DFT results

Task: estimate the r2SCAN+rVV10 result for a loss peak (mostly the scissor of NH2 bonded to Hf) in the infrared difference spectrum (after less before, reacting groups only, field normal to the surface, 20 cm-1 line width) of the step N-HfCl(NH2)2* + NH3 → N-Hf(NH2)3* + HCl (earlier: HfCl4 binds at N-H and loses Cl as HCl, then NH3 replaces the grafted group's Cl with NH2, releasing HCl (twice)) on β-Si3N4(0001) functionalized with NH2 at 6.0/nm² and NH at 6.0/nm² (1.5 nm² supercell) (remark: not checked against measurements; the product may have lower forms).
Answer: infrared intensity lost (per cell, as that of one line of the same height) 43 km/mol

Task: estimate the r2SCAN+rVV10 result for a loss peak (mostly the bend of OH bonded to La and Si) in the infrared difference spectrum (after less before, reacting groups only, field normal to the surface, 20 cm-1 line width) of the step La-O-H* + Hf(NMe2)4 → La-O-Hf(NMe2)3* + HNMe2 (earlier: LaCp3 binds at O-H and loses Cp as CpH, then H2O replaces the grafted group's Cp with OH, releasing CpH (twice)) on α-cristobalite SiO2(101) surface with 4.9 single silanol groups per nm² (1.6 nm² supercell) (remark: not checked against measurements; other bonds also changed, which the equation doesn't show; the product may have lower forms).
Answer: infrared intensity lost (per cell, as that of one line of the same height) 42 km/mol